Calculated properties

When the (110) surface of SrTl (Pm-3m, no. 221) (11.4 Å thick film) is calculated with r2SCAN, the surface energy σ is 0.55 J/m².
When the (010) surface of La5NS4 (R-3m, no. 166) (7.9 Å thick film) is calculated with r2SCAN, the work function φ is 2.03 eV.
We ran PBEsol on Ca2Co3O8 (C2/m, no. 12) and found that its heat of formation is -1.74 eV/atom.
When Fe2Ni3Pt4 (Fmm2) is calculated with PET-OMat-S (machine-learned potential), the compression modulus is 158 GPa.
We ran MS-PBEl on v_Bi^× in BiPdTi6 (Pm-3, no. 200) (32-site supercell) and found that its density of electronic states g(E) within roughly 0.4 eV on either side of the Fermi level is 1.195 states/eV per atom.
When FeNi5 (P2/m, no. 10) is calculated with PBEsol, the density of electronic states g(E) within roughly 0.4 eV on either side of the Fermi level is 1.043 states/eV per atom, the spin polarisation near the Fermi level is -56.30 % and the largest local magnetic moment (spin contribution) is 2.762 μB.
We ran SevenNet-l3i5 (machine-learned potential) on Ag3AuSn4 (Cmce, no. 64) and found that its cell volume per atom is 23.8 Å³ per atom.
When a neutral N vacancy (next to 6 In) in ScInN2 (Pmmm) (24-atom cell, from the pure elements) is calculated with r2SCAN, the defect formation energy is 2.31 eV.
We ran r2SCAN on Au substituting for Pd (13-fold site) in Zr3Pd2Zn (P4mm) (1 in 8) and found that its density of electronic states g(E) within roughly 0.4 eV on either side of the Fermi level is 0.721 states/eV per atom.
When a freestanding sheet of PtSe2 (R-3m, no. 166) (thickness of 2 layers) is calculated with HSE06+D3, the conduction band minimum below the vacuum level is 4.27 eV.
When C_N in Ba6NPd (R-3, no. 148) (on 1 of 4 sublattice sites) is calculated with r2SCAN, the density of electronic states g(E) within roughly 0.4 eV on either side of the Fermi level is 0.944 states/eV per atom.
When N_S in PbFCl-type FLaS (on 1 of 8 sublattice sites) is calculated with r²SCAN+D3(BJ)-ATM, the M_tot per cell is 1 μB and the largest local magnetic moment (spin contribution) is 0.872 μB.
When Ag_Cu in CuIrMo6 (Pm-3, no. 200) (on 1 of 4 sublattice sites) is calculated with HSE06, the density of electronic states g(E) within roughly 0.4 eV on either side of the Fermi level is 0.763 states/eV per atom.
When P_O (3-fold site) in ordered Hf0.75Ti0.25O2 (P-43m, no. 215) (on 1 of 16 sublattice sites) is calculated with r2SCAN, the cell length a is 5.197 Å, the mean dopant-site bond length (CN = 3) is 2.472 Å and the relative variation of the volume per atom is 9.895 %.
When the (11-20) surface of As3Ga4InN2 (R3m, no. 160) (5.6 Å thick film) is calculated with r2SCAN (remark: doubtful: the cell's symmetry or starting geometry may have kept it from a lower structure), the surface energy σ is 0.38 J/m².
When In_i^× in ordered In0.5Al0.5I2 (P21/m, no. 11) (24-atom supercell, elemental reference states) is calculated with LAK (remark: doubtful: it includes the strain energy of another functional's geometry), the defect formation energy is 1.70 eV.
When v_Bi^× (site 2 of 3) in Bi5Cu2O12 (C2/m, no. 12) (38-site supercell) is calculated with HSE06, the density of electronic states g(E) within roughly 0.4 eV on either side of the Fermi level is 0.057 states/eV per atom, the spin polarisation near the Fermi level is 3.02 %, the M_tot per cell is 7 μB and the largest local magnetic moment (spin contribution) is 1.058 μB.
We ran LDA on Co2P2Ti (P-3m1, no. 164) and found that its density of electronic states g(E) within roughly 0.2 eV on either side of the Fermi level is 0.777 states/eV per atom.
We ran HISS on Sc substituting for Ni in LaNiO3 (R-3c) (12.5% Sc) (remark: doubtful: the cell isn't fully relaxed) and found that its density of electronic states g(E) within roughly 0.4 eV on either side of the Fermi level is 0.070 states/eV per atom, its spin polarisation near the Fermi level is 100 %, its M_tot per cell is 7 μB and its largest local magnetic moment (spin contribution) is 1.606 μB.
We ran HSE06+D3(BJ) on Bi_Te (site 1 of 3) in a sheet of Pt4S2Se3Te3 (on 1 of 6 sublattice sites) (remark: doubtful) and found that its work function φ is 4.73 eV.
When the (110) surface of BaCd (Pm-3m, no. 221) (8.8 Å thick film) is calculated with r2SCAN, the density of electronic states g(E) within roughly 0.2 eV on either side of the Fermi level is 0.950 states/eV per atom.
We ran HSE06 on Te_B in B6Y (Pm-3m, no. 221) (on 1 of 24 sublattice sites) and found that its density of electronic states g(E) within roughly 0.4 eV on either side of the Fermi level is 0.118 states/eV per atom.
We ran mBEEF on the (100) surface of Ag2SeTe2 (C2/m, no. 12) (6.9 Å thick film) (remark: doubtful: it includes the strain energy of another functional's geometry) and found that its surface energy σ is 0.35 J/m².
We ran r2SCAN on Hf4Ru5Sn (P4/mmm, no. 123) and found that its cell length a is 3.234 Å, its cell parameter along the c axis is 16.02 Å, its ρ_calc is 13.27 g cm⁻³, its average nearest-neighbor distance ⟨dNN⟩ is 2.788 Å and its minimum interatomic distance is 2.778 Å.